DFT results

We ran PBEsol on HSE06 geometries on substitutional Mn on the Ga site paired with substitutional Zn on the Ga site (Mn_Ga–Zn_Ga) in alpha-gallium nitride (charge 0, spin 3/2, about Cs symmetry, nucleus: Ga with 4 N at 1.91 to 2.00 Å, 3.2 Å from the atom with the most spin, mean of 2 alike) (remark: the isotropic part lacks core polarization) and found that its ⁶⁹Ga isotropic hyperfine coupling is 28.6 MHz and its anisotropic part (A∥ − a_iso)/2 of the ⁶⁹Ga hyperfine interaction is 1.89 MHz.